DFT results

formula & symmetry & system & experiment & theory & remark & result \\
\hline
ZrGeO4 & I41/a & - & - & DFT-PBEsol & doubtful: it includes the strain energy of another functional's geometry & formation enthalpy -2.7 eV per atom \\
AuMnSi & F-43m & - & - & SevenNet-l3i5 (machine-learned potential) & - & min. optical phonon freq. at Γ (imag. as negative) 85.45 cm^-1 \\
silica & Fddd, no. 70 & uniaxially strained by +2.4% along [001] & unstrained SiO2 (amorphous, fused quartz fiber): density 2.2 g/cm³ & DFT-PBEsol & - & unit-cell edge length a 4.691 Å; b lattice parameter 9.394 Å; unit-cell parameter c 15.15 Å; density 2.390 g/cm^3; ⟨dNN⟩ 1.618 Å; shortest O–X distance (X in the first shell) 1.613 Å \\
MoSn2 & P6222 & - & - & DFT-PBE & - & atomic volume 20 A^3/atom \\
PbSi5C2Ge4 & Cm & - & - & rSCAN & doubtful: it includes the strain energy of another functional's geometry & formation enthalpy 0.3 eV per atom \\
BaPbTi₂O₆ & Pmm2, no. 25 & applied [001]–[010] shear of +1.5% & - & DFT-PBEsol & doubtful & mh* (harmonic average over directions) 0.884 m₀ \\
SnSi₅ & P3m1, no. 156 & - & - & GFN1-xTB (tight binding) & - & min. optical phonon freq. at Γ (imag. as negative) 51.57 cm^-1 \\
Li2S & Pn-3m & - & - & DFT-PBEsol & - & conduction-band effective mass 0.41 m₀ \\
anatase-type zirconium dioxide & - & uniaxially strained by +3% along [001] & ZrO2 (phase not stated): band gap 5.8 eV (gate oxide) & GW (G₀W₀@PBEsol) & - & calculated band gap 5.9 eV \\
NbTi₅C₂N₂ & C2, no. 5 & (001) plane strained biaxially by +2% & - & DFT (r2SCAN) & - & N(E) within ~0.2 eV of EF 0.598 states/eV per atom; strain energy 13.18 meV per atom; mean biaxial stress (tension positive) 8.904 GPa \\
HfNbTi₂O₈ & Pmmm, no. 47 & (100) plane strained biaxially by +1% & - & MACE-MPA-0 (machine-learned potential) & - & atomic volume 12 A^3/atom \\
Zn2SO4 & P2/c & +1.5% biaxial strain in the (001) plane & - & DFT-PBE & - & conduction-band effective mass 0.40 m₀ \\